First-principles data

Formula  Symmetry  Case  Method  Result
BaZn2Sb2  I4/mmm  S replacing Sb, 1 in 10  BEEF-vdW  mean density of states in a window of roughly ±0.4 eV centred on EF 0.164 states/eV per atom
Ti5Rh4Pd  P4/mmm  -  r2SCAN+D3(BJ)  mean density of states in a window of roughly ±0.4 eV centred on EF 1.076 states/eV per atom
ZnGeH6  R-3  Sb replacing Zn, 1 in 4  DFT-r2SCAN  mean density of states in a window of roughly ±0.4 eV centred on EF 0.110 states/eV per atom
SrPtAl2Si  I4mm  neutral Sr interstitial, 25-atom cell  rSCAN  mean density of states in a window of roughly ±0.4 eV centred on EF 0.309 states/eV per atom
AuAg3  I4/mmm  Hg replacing Au, 1 in 8  AM05  mean density of states in a window of roughly ±0.4 eV centred on EF 0.271 states/eV per atom
antiperovskite Ca3TlN  -  -  optB88-vdW  mean density of states in a window of roughly ±0.4 eV centred on EF 0.699 states/eV per atom
Sc5As4Se  I4/m  -  r2SCAN-L  mean density of states in a window of roughly ±0.4 eV centred on EF 0.250 states/eV per atom
Mn2Co3Ni3  P4mm  neutral Ni-on-Co antisite (next to 4 Co, 4 Mn and 4 Ni), 32-atom cell  DFT-r2SCAN  mean density of states in a window of roughly ±0.4 eV centred on EF 0.708 states/eV per atom; spin polarization around the Fermi energy -47.35 %; net spin magnetic moment per cell 57.4 μ_B; largest single-site spin moment (m_max) 3.614 μ_B
YNb2Pd9  P4/mmm  -  optB88-vdW  mean density of states in a window of roughly ±0.4 eV centred on EF 0.928 states/eV per atom
Hf2Si  I4/mcm  Cr replacing Hf, 1 in 16  N12  mean density of states in a window of roughly ±0.4 eV centred on EF 0.506 states/eV per atom
Sc7Cl12  R-3  Zr replacing Sc (6-fold site), 1 in 14  SCAN  mean density of states in a window of roughly ±0.4 eV centred on EF 0.670 states/eV per atom
Ag14GaSn  Amm2  -  r2SCAN+SOC  mean density of states in a window of roughly ±0.4 eV centred on EF 0.272 states/eV per atom
FeMn2S4  Cm  -  r2SCAN-L  mean density of states in a window of roughly ±0.4 eV centred on EF 0.534 states/eV per atom; largest single-site spin moment (m_max) 3.684 μ_B
NiAs-type TiSe  -  Fe replacing Ti, 1 in 18  DFT-r2SCAN  mean density of states in a window of roughly ±0.4 eV centred on EF 0.681 states/eV per atom; spin polarization around the Fermi energy -0.69 %; net spin magnetic moment per cell 5.195 μ_B; largest single-site spin moment (m_max) 3.026 μ_B
Ba3ScZr2O9  P-3m1  Ca replacing Ba (site 2 of 2), 1 in 6  rev-vdW-DF2  mean density of states in a window of roughly ±0.4 eV centred on EF 0.656 states/eV per atom
Hf5AlSn2  C2/c  neutral vacancy on the Hf sublattice (6-fold site), 32-atom cell  DFT-r2SCAN  mean density of states in a window of roughly ±0.4 eV centred on EF 0.841 states/eV per atom